Calculations on the gas-phase ion-pair formation e⁻ + AsH2(NEtMe) → AsH2⁻ + NEtMe⁺ (rearranged) + e⁻ with PBE0-D3(BJ)//ωB97X-D3(BJ) (remark: not checked against measurements) yield a reaction threshold energy from thermochemistry at 0 K of 6.25 eV.

Calculations on OH adsorbed on bare InP(110) (coverage 0.68 per nm², intact) with r2SCAN+rVV10 yield a shortest O-In bond length between adsorbate and surface of 2.20 Å and a largest-magnitude change in O-H bond length on adsorption (signed) of 0.000 Å.

Calculations on the second TS of Si-N bond scission by the H2PO4⁻ ion in aqueous solution (Si(NH2)3-NHSiH3 cluster model of silicon nitride) (3 further explicit waters, etchant at 1 mol/L, associative path; at this point: H transfer) with ωB97M-V/SMD//B3LYP-D4 yield a Wiberg bond index of the Si–N bond to the leaving group of 0.53, an intrinsic atomic orbital partial charge on the central silicon atom of 1.71 e and an IAO charge on the leaving N of -1.08 e.

Calculations on AlMe3 adsorbed on bare TiN(111), ending in Ti (molecular adsorption, coverage 1.08 nm⁻²) with vdW-DF2 (remark: the same calculation in r2SCAN+rVV10 missed its lab check; the program warned about an electronic state; may include a change of the slab's magnetic state; counts from the monomer, though the vapour can be largely dimers; at best metastable, as a reacted form is lower in r2SCAN+rVV10) yield an energy of adsorption, negative when adsorption is favorable of -1.43 eV.

Calculations on polar Pca2₁ Hf0.75Zr0.25O2 containing Ba on 3.12% of cation sites together with compensating O-site vacancies on 1.56% of O sites (no applied stress, one SQS realization with cell contents Hf23Zr8BaO63) with r2SCAN+rVV10 yield a cell volume per cation of 33.62 Å³ and a mean anion polar displacement (fluorite reference) of 0.291 Å.

With HSE06-D3(BJ)//r2SCAN+rVV10 with a ωB97M-V cluster correction, we obtain for the etch step (*Ge)(*GeH)(*Si)SiF + HF(g) + H2O(g) → (*Ge)(*GeH)SiF2 + *SiH + H2O(g) (HF breaking the Si-Si back bond, with H2O as the proton's relay) on Si0.5Ge0.5(100)-(2×1):H (one H per dimer atom) (Si site, nearest neighbors before the step: F 1.61 Å, Si 2.36 Å, Ge 2.40 Å, Ge 2.46 Å, bond broken: 2.36 Å, cell area: 1.22 nm²) (remark: not checked against measurements; one random arrangement of the alloy) an energy change on co-adsorbing the two unreacted molecules (negative means bound) of -0.82 eV, a net energy change from isolated reactants to isolated products of -0.98 eV, a ΔE_rxn from isolated reactants to adsorbed products (before desorption) of -1.31 eV and a desorption energy of the gas-phase product of 0.33 eV.

Calculations on HfI4 adsorbed on silicon (100)-(2×1) terminated with one Cl per dimer atom (coverage 0.85 per nm², reacted: split into HfClI3 (with Cl from the surface, unbound) and I (on Si), 1 Hf-I bond opened) with ωB97M-V//r2SCAN+rVV10 (remark: not checked against measurements; other products may be lower) yield a reactive adsorption energy relative to the gas-phase molecule (negative = exothermic) of -0.73 eV.

With r2SCAN-D4//ωB97X-D3(BJ), we obtain for ion-pair dissociation of gaseous GeI into Ge⁺ and I⁻ by electron impact (remark: not checked against measurements) a reaction threshold energy from thermochemistry at 0 K of 7.97 eV.